DFT results

| crystal | symmetry | system | expt. | method | calculated band gap [eV] |
|---|---|---|---|---|---|
| C54 TiGe2 | Fddd | - | band gap 0 eV (metallic, no gap) | AM05 | 0.00 |
| ZrMn₆Ge₆(10-11) surface | #191 | 7.7 Å thick film | - | r²SCAN | 0.00 |
| HfPd₂Sn | - | thin film exposing the (110) face, ~9 Å thick, outermost Hf replaced by Mg | - | HSEsol | 0.00 |
| RhPt₂Zn(100) surface | #139 | 3.8 Å thick film | - | PBEsol+DMFT | 0.00 |
| Cs2Rb2HgBi2 | R-3m | (11-20) surface, 9.5 Å film | - | GGA-PBEsol | 0.33 |
| trigonal Na₃InCl₆(0001) surface | #163 | 18.5 Å thick film | - | GW (G₀W₀@PBE) | 6.86 |
| TaNiSi | #62 | - | - | HSE | 0.00 |
| Y₃CuZn₂ | #123 | - | - | HSE | 0.00 |